Simulation summary

Tl2PtBr5F in #107 by DFT-PBEsol -> Voigt–Reuss–Hill shear modulus 8.20 GPa, Hill-averaged Young's modulus 21.38 GPa, C11 29.20 GPa, C12 11.10 GPa, C13 14.93 GPa
TiPd7 in #139 by PET-OMAD-S (machine-learned potential) -> Voigt–Reuss–Hill shear modulus 66.74 GPa, Hill-averaged Young's modulus 179.5 GPa, C11 246.0 GPa, C12 162.2 GPa, C13 167.5 GPa, C33 250.0 GPa
SrMg2O3 in Immm by DFT-r2SCAN -> Voigt–Reuss–Hill shear modulus 77.43 GPa, Hill-averaged Young's modulus 192.6 GPa, Poisson's ratio from the Hill-averaged bulk and shear moduli 0.243, polycrystalline longitudinal sound velocity 7.390 km/s, transverse elastic wave velocity in the polycrystal 4.303 km/s
BAl4Sb5 in #82 by MACE-MPA-0 (machine-learned potential) -> Voigt–Reuss–Hill shear modulus 23.81 GPa, Hill-averaged Young's modulus 62.80 GPa, C11 83.14 GPa, C12 40.79 GPa, C13 47.66 GPa, C33 81.32 GPa
Bi4S4I3Cl in #8 by rVV10 -> Voigt–Reuss–Hill shear modulus 11.72 GPa, Hill-averaged Young's modulus 30.28 GPa, Poisson's ratio from the Hill-averaged bulk and shear moduli 0.292
Cu2CdGeS2Se2 in #42 by DFT-PBEsol -> Voigt–Reuss–Hill shear modulus 26.47 GPa, Hill-averaged Young's modulus 70.80 GPa, Poisson's ratio from the Hill-averaged bulk and shear moduli 0.337, polycrystalline longitudinal sound velocity 4.511 km/s, transverse elastic wave velocity in the polycrystal 2.235 km/s
Zr3C2N in #139 by SevenNet-l3i5 (machine-learned potential) -> Voigt–Reuss–Hill shear modulus 140.8 GPa, Hill-averaged Young's modulus 352.2 GPa, C11 416.1 GPa, C12 172.8 GPa, C13 121.4 GPa, C33 457.4 GPa
Ta2V3Cr in #166 by MACE-MPA-0 (machine-learned potential) -> Voigt–Reuss–Hill shear modulus 111.5 GPa, Hill-averaged Young's modulus 290.5 GPa, C11 383.7 GPa, C12 155.4 GPa, C13 183.9 GPa, C33 391.2 GPa